Computed values

Sb substituting for Si in SiSSe [P3m1] (1 in 9) was studied in PBE+D3(BJ), where its calculated largest E$_{g}$ near the Fermi energy equals 0.295 eV and its calculated occupied-unoccupied gap equals 0.000 eV.
A neutral W-on-Mo antisite (site 1 of 2) in Mo$_{3}$WSe$_{8}$ [No. 187] (36-atom cell) was studied in HSE06@PBE, where its calculated largest E$_{g}$ near the Fermi energy equals 1.224 eV and its calculated occupied-unoccupied gap equals 1.224 eV.